Computed values

With DFT-PBEsol, we obtain for MgAl2P2 in P6_3/mmc a polycrystalline shear modulus in the Voigt-Reuss-Hill approximation of 45.39 GPa, a Hill-averaged Young's modulus of 113.3 GPa, a c11 of 147.9 GPa, a c12 of 41.27 GPa, a c13 of 37.43 GPa and a c33 of 146.6 GPa. With BEEF-vdW, we obtain for RuIn3 in P4_2/mnm a polycrystalline shear modulus in the Voigt-Reuss-Hill approximation of 45.30 GPa, a Hill-averaged Young's modulus of 113.3 GPa, a c11 of 134.9 GPa, a c12 of 49.90 GPa and a c13 of 55.22 GPa. With SevenNet-l3i5 (machine-learned potential), we obtain for Au7Mn2 in P-31m (remark: not the ground state) a polycrystalline shear modulus in the Voigt-Reuss-Hill approximation of 11.66 GPa, a Hill-averaged Young's modulus of 33.71 GPa, a c11 of 104.9 GPa, a c12 of 86.88 GPa, a c13 of 108.4 GPa and a c33 of 187.1 GPa. Calculations on CuGaCl4 in I-4 with DFT-r2SCAN yield a polycrystalline shear modulus in the Voigt-Reuss-Hill approximation of 7.23 GPa, a Hill-averaged Young's modulus of 17.60 GPa, a c11 of 15.57 GPa, a c12 of 3.34 GPa and a c13 of 9.89 GPa. Calculations on yavapaiite-type SrGeP2O8 in C2/m with DFT-r2SCAN yield a polycrystalline shear modulus in the Voigt-Reuss-Hill approximation of 61.09 GPa, a Hill-averaged Young's modulus of 148.9 GPa, a VRH Poisson's ratio of 0.219, a longitudinal acoustic velocity (polycrystalline average) of 6.538 km s⁻¹ and a polycrystalline shear wave velocity of 3.923 km s⁻¹. Calculations on bismuth trioxide in P-42_1c with PET-OMat-S+D3(BJ) (machine-learned potential) yield a polycrystalline shear modulus in the Voigt-Reuss-Hill approximation of 31.71 GPa, a Hill-averaged Young's modulus of 69.70 GPa, a c11 of 65.86 GPa, a c12 of 6.47 GPa, a c13 of 8.11 GPa and a c33 of 85.94 GPa. As measured, Bi2O3 (β (tetragonal)) has a Young's modulus of 90 GPa (490 nm film on fused quartz, (021) oriented, nanoindentation). With EAM (force field), we obtain for W3Ni4 in I4/mmm (remark: doubtful: it relaxed to a cell whose proportions differ from the given one's by over 8%) a polycrystalline shear modulus in the Voigt-Reuss-Hill approximation of 81.51 GPa, a Hill-averaged Young's modulus of 213.9 GPa, a c11 of 281.8 GPa, a c12 of 166.5 GPa, a c13 of 155.7 GPa and a c33 of 214.2 GPa. With MACE-MPA-0 (machine-learned potential), we obtain for ZnGaSiN3 in Cc a polycrystalline shear modulus in the Voigt-Reuss-Hill approximation of 106.4 GPa, a Hill-averaged Young's modulus of 265.9 GPa, a VRH Poisson's ratio of 0.249, a longitudinal acoustic velocity (polycrystalline average) of 7.848 km s⁻¹, a polycrystalline shear wave velocity of 4.534 km s⁻¹ and a Θ_D (elastic) of 674.4 K.